With HSE06, we obtain for BaIn2Te4 (No. 66) a calculated minimum direct energy gap of 1.83 eV.

With r2SCAN, we obtain for the (311) surface of V2SiO4 (No. 227) (remark: may be polar) a specific surface energy of 1.82 J/m^2.

With r2SCAN+rVV10, we obtain for BiMoS3 (No. 38) a magnetic moment per atom of 0.00 μB per atom.

With r2SCAN, we obtain for MgBeWMoN4 (No. 160) a rigidity modulus of 166 GPa and an elastic modulus of 415 GPa.

Calculations on Ga2Se (R-3) with r2SCAN+rVV10 yield a magnetic moment per atom of 0.00 μB per atom.

With r2SCAN+U, we obtain for TiTaO4 (No. 113) an E_f of -3.24 eV/atom.

Calculations on GeWO4 (No. 52) with r2SCANh yield a calculated electronic band gap of 2.32 eV.

Calculations on the (10-14) surface of ZnTiN2 (R-3m) with r2SCAN yield a valence band maximum below the vacuum level of 4.55 eV.

Calculations on ZnRu2O5 (Cc) with r2SCAN yield an E_f of -1.21 eV/atom.

With r2SCAN, we obtain for RbCeHgO3 (No. 59) a density of 6.83 g cm⁻³, an energy relative to competing phases of 56 meV per atom, an atomization energy per atom of 4.57 eV/atom and a Fermi-level density of states of 0.47 per eV per atom.

With r2SCAN+U, we obtain for NiFeHTeO6 (P21) a maximum atomic magnetic moment μ_max of 3.98 Bohr magnetons and an energy change from FM to the most stable non-FM ordering of -48.7 meV per magnetic atom.

Calculations on MnZn2As2 (No. 166) with r2SCAN yield an E_f of -0.25 eV/atom.

Calculations on Mg2Fe2Se5 (C2/m) with r2SCAN+rVV10 yield a maximum atomic magnetic moment μ_max of 2.81 Bohr magnetons, a spontaneous magnetization of 0.00 T, an absolute spin polarisation at the Fermi level of 0.00 % and an energy change from FM to the most stable non-FM ordering of -196 meV per magnetic atom.

Calculations on Ga2Si (No. 2) with r2SCAN yield a magnetic moment per atom of 0.00 μB per atom.

With r2SCAN, we obtain for Nb4CrC4 (No. 87) an E_f of -0.55 eV/atom.

With r2SCAN, we obtain for ScGa2AlO6 (R3) a calculated electronic band gap of 4.79 eV.

Calculations on CuMnTeS (No. 156) with r2SCAN yield a density of 5.00 g cm⁻³, an energy relative to competing phases of 82 meV per atom, an atomization energy per atom of 3.61 eV/atom and a Fermi-level density of states of 0.43 per eV per atom.

Calculations on CaScCF (No. 12) with r2SCAN yield an average volume per atom of 15.1 Å^3/atom.

With G0W0 from r2SCAN, we obtain for Ba2V3(PF6)F18 (No. 148) (start: r²SCAN) a smallest direct energy gap from single-shot GW with r²SCAN orbitals and eigenvalues of 8.12 eV and a r2SCAN-based G0W0 direct–fundamental gap difference of 0.00 eV.

With r2SCAN, we obtain for ZrNiAg2 (No. 63) an E_f of -0.21 eV/atom.

With r2SCAN+rVV10, we obtain for Sc2VTe5 (No. 12) an average volume per atom of 28.6 Å^3/atom.

With r2SCAN, we obtain for NaCa2Se (No. 129) a magnetic moment per atom of 0.00 μB per atom.

With PBEsol, we obtain for CoNi2P (No. 82) an average volume per atom of 10.5 Å^3/atom.

Calculations on Co4Ni8Zn3Ga (No. 123) with r2SCAN yield a maximum atomic magnetic moment μ_max of 2.09 Bohr magnetons, a spontaneous magnetization of 0.00 T, an absolute spin polarisation at the Fermi level of 0.00 % and an energy change from FM to the most stable non-FM ordering of -13 meV per magnetic atom.

Calculations on Fe18O27·2H2O (No. 5) with r2SCAN+U+rVV10 yield an average volume per atom of 10.0 Å^3/atom.

Calculations on Al2Te3 (No. 12) (no spin) with r2SCAN+rVV10 yield a density of 4.40 g cm⁻³ and an atomization energy per atom of 3.49 eV/atom. Measurements on Al2Te3 (disordered-vacancy wurtzite type, P63mc) find a density of 4.54 g/cm³. Measurements on Al2Te3 (phase not stated) find a cohesive energy of 3.36 eV per atom (heats of formation).

Calculations on YCrMoN4 (No. 10) with r2SCAN (remark: the magnetic order is undecided) yield a magnetic moment per atom of 0.38 μB per atom.

Calculations on Al3VO6 (R3) with HSE06 yield a K_HSE06 of 249 GPa, a modulus of rigidity from HSE06 of 129 GPa and a modulus of elasticity (HSE06) of 330 GPa.

Calculations on SnMoN2 (No. 29) with r2SCAN+rVV10 yield a density of 7.24 g cm⁻³, an atomization energy per atom of 5.10 eV/atom and a Fermi-level density of states of 0.053 per eV per atom.

Calculations on Mn6WO12 (No. 148) with HSE06 yield a calculated minimum direct energy gap of 2.42 eV.

Calculations on Zn2WO4 (No. 91) with r2SCAN+U yield a calculated electronic band gap of 1.92 eV.

Calculations on Mo5O14F2 (No. 8) with r2SCAN+rVV10 yield a magnetic moment per atom of 0.00 μB per atom.